Calculated properties

With r2SCAN meta-GGA, we obtain for the bound Ar–vacancy pair, with the vacancy on the C site, in Ti2AlC (P6_3/mmc, hexagonal) (remark: not checked against measurements) a log₁₀(N_vac/N_host) for a trapped Ar fraction of 0.5 at T = 100 °C of -5.5, a log₁₀(N_vac/N_host) for a trapped Ar fraction of 0.5 at T = 400 °C of -3.2 and a log₁₀(N_vac/N_host) for a trapped Ar fraction of 0.5 at T = 800 °C of -2.1. With PBEsol on rescaled r2SCAN geometries, we obtain for Ar trapped at a vacancy of Al in Mo3Al (Pm-3n) (remark: not checked against measurements) a log₁₀(N_vac/N_host) for a trapped Ar fraction of 0.5 at T = 100 °C of -84.1, a log₁₀(N_vac/N_host) for a trapped Ar fraction of 0.5 at T = 400 °C of -47.3 and a log₁₀(N_vac/N_host) for a trapped Ar fraction of 0.5 at T = 800 °C of -30.2.